1. Zr3NbC4 [Cmmm], Hf substituting for Zr (site 1 of 2), 1 in 12: hybrid DFT (HSE06) average DOS within approximately ±0.4 eV of the Fermi level 0.188 states/eV per atom
2. SnAu6Pd [No. 187], neutral gold vacancy (V_Au) (site 2 of 2), simulation box of 24 atoms: DFT (r2SCAN) average DOS within approximately ±0.4 eV of the Fermi level 0.324 states/eV per atom
3. Tl2SeI4 [No. 139], (1 0 1)-oriented surface, thickness t = 5.9 Å: PET-MAD-S 1.6 (machine-learned potential) surface energy per unit area 0.08 J/m²
4. silver antimony sulfide (AgSbS2) [No. 62], (1 0 0)-oriented surface, thickness t = 12.4 Å: hybrid DFT (HSE06) E_vac − E_VBM 6.09 eV
5. AgPt4 [No. 87], (1 0 0)-oriented surface, thickness t = 9.4 Å: DFT (PBEsol) surface energy per unit area 2.15 J/m²
6. InPd8 [No. 139]: SevenNet-0 (machine-learned potential) polycrystalline shear modulus in the Voigt-Reuss-Hill approximation 33.17 GPa, VRH-averaged elastic modulus E 93.02 GPa, C11 220.1 GPa, C12 108.2 GPa, C13 146.0 GPa, C33 184.4 GPa
7. K2SiAsP [No. 46]: revTPSS hole effective mass (harmonic mean over directions) 0.925 m₀
8. Zn7NiY2 [No. 115], neutral nickel-on-zinc antisite (Ni_Zn) (site 1 of 5), 30-atom supercell, referenced to the pure elements: MACE-MPA-0 (machine-learned potential) formation enthalpy 0.05 eV